DFT results

Formula & Symmetry & Method & Minimum vertical band gap from one-shot GW with spin-orbit coupling [eV] & Theoretical offset of the smallest direct gap above the band gap in G0W0 with SOC [eV] \\
\hline
Zn$_{2}$SnGeP$_{4}$ & I-4, tetragonal & G0W0@r2SCAN (with r2SCAN's spin-orbit coupling added) & 2.05 & 0.12 \\
K$_{2}$AuBi & Cmcm, orthorhombic & G0W0@r2SCAN (with r2SCAN's spin-orbit coupling added) & 1.85 & 0.12 \\
In$_{2}$GeSe & I-42d, tetragonal & G0W0@r2SCAN (with r2SCAN's spin-orbit coupling added) & 0.24 & 0.00 \\
β-bismuth orthotantalate & - & G0W0@r2SCAN (with r2SCAN's spin-orbit coupling added) & 4.16 & 0.00 \\
TlBiO$_{3}$ & Pna2$_{1}$, orthorhombic & G0W0@r2SCAN (with r2SCAN's spin-orbit coupling added) & 2.35 & 0.11 \\
PbZrO$_{4}$ & I4$_{1}$/a, tetragonal & G0W0@r2SCAN (with r2SCAN's spin-orbit coupling added) & 3.06 & 0.00 \\
HgCd2SeS2 & Cmc21 & G0W0@r2SCAN (with r2SCAN's spin-orbit coupling added) & 1.47 & 0.00 \\
Cd$_{2}$SiS$_{4}$ & I-4, tetragonal & G0W0@r2SCAN (with r2SCAN's spin-orbit coupling added) & 3.79 & 0.27 \\
YSc2N3 & P-3m1 & G0W0@r2SCAN (with r2SCAN's spin-orbit coupling added) & 1.86 & 0.81 \\
Tl3VSe4 & I-43m & G0W0@r2SCAN (with r2SCAN's spin-orbit coupling added) & 2.46 & 0.08 \\
Ga$_{4}$GeSb$_{2}$Te & I-4, tetragonal & G0W0@r2SCAN (with r2SCAN's spin-orbit coupling added) & 0.80 & 0.00 \\
PbSn(BO$_{3}$)$_{2}$ & R-3, rhombohedral & G0W0@r2SCAN (with r2SCAN's spin-orbit coupling added) & 6.29 & 0.67 \\